Simulation summary

formula; space group; system; functional; remark; result
Ag1 Cu4; C2/m; -; r2SCAN; -; density of states within about 0.2 eV of the Fermi level 0.280 states/eV per atom
Ga3 La2 Pt4 Sc1; P-4m2; neutral platinum on the gallium site (8-fold site), 30-atom cell, from the pure elements; PBEsol; -; defect formation energy 0.04 eV
KH4F5; I41/a; Rb substituting for K, 1 in 4; r2SCAN; -; "theoretical widest gap near the Fermi level 8.453 eV; theoretical gap between filled and empty levels 8.453 eV"
Cd1 Na2 S1 Te1; P3m1; (11-20) facet, 11.4 Å film; HSE06; -; theoretical smallest direct gap 2.475 eV
Cd1 Hg1 Te2; P21/c; 2D slab, 3 layers; HSE06+D3(BJ); -; electron affinity 4.28 eV
fergusonite yttrium niobate; C2/c; substitutional strontium impurity at the niobium site, 1 in 4; r2SCAN; -; "lattice constant a 7.381 Å; lattice constant b 11.12 Å; lattice constant c 5.314 Å; mean distance from the doped site to its 4 nearest neighbours 2.396 Å; change in volume per atom 4.953 %"
Ir1 V8; I4/mmm; -; r2SCAN+SOC; -; density of states within about 0.2 eV of the Fermi level 1.093 states/eV per atom
Mn2 N1 P1 Y1; Cmcm; (100) facet, 7.1 Å film; LDA; -; net moment 1.09 μB per atom
Mo5 Nb1 W4; P4/mmm; (110) facet, 8.9 Å film; PBEsol; -; surface energy 3.24 J/m²
Ag2 Ni1 O2; R-3m; substitutional nitrogen impurity at the oxygen site, 7.14% N; mBEEF; -; "density of states within about 0.4 eV of the Fermi level 0.319 states/eV per atom; largest spin moment on one atom 0.928 μB"
Ag2SnS2Te; Cmc21; (100) surface, 12.3 Å film; HISS; -; theoretical band gap 2.40 eV
C1 Co1 La2 Mg1; P4/mmm; neutral lanthanum vacancy defect, 30-atom cell, from the pure elements; PET-OMat-S (machine-learned potential); -; defect formation energy 1.19 eV
Ge1 Pb2 Si7; Cm; -; PBEsol; -; energy of formation 0.21 eV per atom
Ge1 Mg1 V1; P4/nmm; -; MACE-MPA-0 (machine-learned potential); without LO-TO splitting; top optical phonon 240 cm⁻¹
Cu2 Ge1 S2 Se2 Zn1; Pmn21; (010) facet, 13.2 Å film; HSE06; -; ionization potential 5.62 eV
I4 In2 Sr1; C2/m; (100) facet, 6.1 Å film; LDA; -; electron affinity 3.36 eV
Al9 Mo1 Nb1 Ta1; Cm; neutral aluminum vacancy defect (next to 8 Al, 2 Nb and 2 Ta), 36-atom cell, from the pure elements; PBEsol; -; defect formation energy 1.54 eV
LaC8; P6/mmm; (10-11) surface, 9.5 Å film; HSE06; -; work function 1.74 eV
Ag1 Sc1 Se4 Ti1; Imma; -; TM; doubtful: it includes the strain energy of another functional's geometry; energy of formation -1.07 eV per atom
Cd1 Mg1 O4 Zn2; I-4; neutral magnesium vacancy defect, 32-atom cell, from the pure elements; SevenNet-0 (machine-learned potential); -; defect formation energy 7.54 eV
Ru4 Sc3 V1; P4/mmm; substitutional hafnium impurity at the scandium site (14-fold site), 1 in 12; r2SCAN; -; substitution energy -0.56 eV
As4 Ba1 Co6; I4/mmm; -; r2SCAN; -; "lattice constant a 3.790 Å; lattice constant c 23.83 Å"
Li1 Na1 Te1; Pnma; (010) facet, 11.4 Å film; r2SCAN; -; theoretical smallest direct gap 2.687 eV
Ca6 Si5 Sn1 Sr6; P-6; -; PBEsol; -; volume 30.1 Å³ per atom